compound & symmetry & case & functional & remark & result \\
\hline
HgPb$_5$S$_4$Se$_2$ & P$\bar{6}$m2, No. 187 & - & DFT-PBEsol & - & volume 31.5 Å³/atom \\
Au$_{12}$WMg$_3$ & P4/mmm, No. 123 & - & EAM (force field) & - & C44 41.59 GPa; Poisson's ratio (Voigt–Reuss–Hill average) 0.404; longitudinal sound velocity v$_l$ (polycrystalline) 3.238 km s⁻¹; v$_t$ (polycrystal) 1.300 km s⁻¹; Debye characteristic temperature from elastic data 168.4 K \\
ordered Mg$_{0.25}$Zn$_{0.75}$S$_{0.5}$Se$_{0.5}$ & Pmm2, No. 25 & - & PET-MAD-S 1.6 (machine-learned potential) & - & G$_{VRH}$ 28.31 GPa; Young's modulus (Voigt–Reuss–Hill average) 73.98 GPa; Poisson's ratio (Voigt–Reuss–Hill average) 0.307; longitudinal sound velocity v$_l$ (polycrystalline) 4.919 km s⁻¹; v$_t$ (polycrystal) 2.598 km s⁻¹; Debye characteristic temperature from elastic data 309.1 K \\
Pd$_8$Hf & I4/mmm, No. 139 & - & DFT-HSE06 & - & density of states within about 0.2 eV of the Fermi energy 0.604 states/eV per atom \\
NbTi$_2$Te$_4$ & C2/m, No. 12 & +2.25% (001) biaxial strain & DFT-HSE06 & - & highest spin moment of any atom 0.914 μB \\
MoPt3 & Pm-3m & +1.5% biaxial strain in the (001) plane & DFT (LDA) & - & density of states within about 0.2 eV of the Fermi energy 1.560 states/eV per atom; highest spin moment of any atom 0.001 μB \\
Ga$_3$Co$_2$Fe & P4/mmm, No. 123 & - & SevenNet-0 (machine-learned potential) & - & G$_{VRH}$ 54.86 GPa; Young's modulus (Voigt–Reuss–Hill average) 146.4 GPa; C11 187.5 GPa; C12 133.9 GPa; C13 125.9 GPa; C33 178.7 GPa \\
C$_4$H$_6$O$_2$Se$_2$ & P$\bar{1}$, No. 2 & same cell size and shape as C$_4$H$_6$O$_2$S$_2$ & rVV10 & - & average electron effective mass 3.21 m_e \\
CuMnZr$_2$ & Immm, No. 71 & - & DFT (LDA) & - & density of states within about 0.4 eV of the Fermi energy 0.925 states/eV per atom \\
Sr2VNbO6 & C2/m & spins alternating (010) planes & DFT-r2SCAN & doubtful: it includes the strain energy of another functional's geometry & relative energy vs. FM start -66.36 meV per V atom \\
IrRb$_4$S$_4$ & C2/m, No. 12 & - & DFT-HSE06 & not the ground state & lowest optical phonon frequency at Γ (imaginary shown as negative) 46.16 1/cm \\
B2PAs & I-42d & -0.8% uniaxial strain along [001] & DFT-PBEsol & - & volume 12.5 Å³/atom \\
AlCa$_2$LiSe$_4$ & I$\bar{4}$, No. 82 & - & DFT-PBEsol & - & Debye characteristic temperature from elastic data 145.0 K \\
TaWSSe3 & P-3m1 & - & HSE06+D3(BJ) & - & B$_0$ 69 GPa \\
Bi$_3$Se$_3$O & P6$_3$/m, No. 176 & - & WC & doubtful: it includes the strain energy of another functional's geometry & enthalpy of formation -0.48 eV per atom \\
Fe13Ga3 & Amm2 & - & DFT-r2SCAN & - & maximum first-shell Fe–neighbour separation r$_{max}$ 3.142 Å \\